Computed values

At the r2SCAN level, the (10-10) surface of MnNi5 [P-62m] (7.4 Å film) shows a work function Φ of 4.1 eV. At the LAK level, Ni₂PtPdHf₄Si₄ [Pm] shows a calculated band gap E_g of 0.8 eV. At the HISS level, the CdAg₂SiSe₂Te₂(110) surface [Fmm2] (15.1 Å film) shows a conduction band minimum below the vacuum level of 3.9 eV. According to HSE06, Oᵢ⁰ in InLa₃O₃ [C2/m] (28-atom cell) (remark: doubtful: the cell may not be fully relaxed) has a D(E) averaged from about 0.4 eV below to about 0.4 eV above E_F of 0.260 states/eV per atom. At the PET-MAD-S 1.6 (machine-learned potential) level, Sr substituting for Ba in BaGa4 [I4/mmm] (1 in 5) shows a substitution energy of 0.2 eV. At the r2SCAN level, the Al₄Ni₂IrRu(112̄0) surface [R3̄m] (10.4 Å film) shows a work function Φ of 4.9 eV. At the r2SCAN+SOC level, SnTiHf [P6̄2m] shows a formation enthalpy of -0.4 eV per atom. At the PBEsol level, the CuLaMg(101̄0) surface [P6̄2m] (19.8 Å film) shows a D(E) averaged from about 0.2 eV below to about 0.2 eV above E_F of 1.009 states/eV per atom. According to mBEEF, a neutral Ni vacancy in NbFeNiGa [I-4m2] (32-atom cell) has a D(E) averaged from about 0.4 eV below to about 0.4 eV above E_F of 0.525 states/eV per atom. According to MS1, SrCaAg6 [Pmm2] has a D(E) averaged from about 0.4 eV below to about 0.4 eV above E_F of 0.375 states/eV per atom. According to HSE06, the NiPd₂Co₂(112̄0) surface [R3m] (5.2 Å film) has a calculated band gap E_g of 0.0 eV. According to PBEsol+DMFT, Ni₃FeB₂ [C2] has a largest screened d-shell local moment in the paramagnetic phase of 1.226 Bohr magnetons and a max. instantaneous d moment of 2.047 Bohr magnetons.